crystal & space group & case & method & remark & result \\
\hline
corundum (aluminium oxide) & - & C substituting for O (C_O), charge +3, spin 1/2, about C1 symmetry, nucleus: Al with 5 O at 1.76 to 2.07 Å and 1 C at 2.16 Å, 2.16 Å from the atom with the most spin & HSE & the sign means little, as η is near 1 & ²⁷Al CQ 5.61 MHz; electric field gradient asymmetry parameter 0.90 \\
wurtzite AlN & P63mc & As on N's site, charge +1, spin 1/2, about C3v symmetry, nucleus: Al with 4 N at 1.88 to 1.90 Å, 3.61 Å from the atom with the most spin, mean of 6 alike & PBEsol on HSE06 geometries & - & ²⁷Al CQ -1.87 MHz; Voronoi atomic spin population ρ 0.000 electrons \\